DFT results

According to r²SCAN, the (100) surface plane of YCuBC [P4/nmm] (8.9-Å-thick slab) has a density of states within about 0.2 eV of the Fermi level of 0.345 states/eV per atom.
At the r²SCAN+rVV10 level, Sb substituting for Te (site 1 of 3) in W3MoS5Te3 [P3m1] (1 in 9) shows a substitution energy of 0.80 eV.